Simulation summary

PBE gives zircon-type ZrSiO4 ((100) in-plane biaxial strain of -1.5%) a calculated lowest direct band-gap energy E_dir of 4.907 eV.
HSE06@PBE gives Sn2Pt2S7Se (Cm) a calculated lowest direct band-gap energy E_dir of 1.822 eV.
HSE06 gives ordered Sn0.5Si0.5O2 (P2_1/c, No. 14) a calculated lowest direct band-gap energy E_dir of 3.994 eV.
r²SCAN+D3(BJ) predicts that ZrSnS4 (P-3m1, No. 164) has a calculated lowest direct band-gap energy E_dir of 1.953 eV.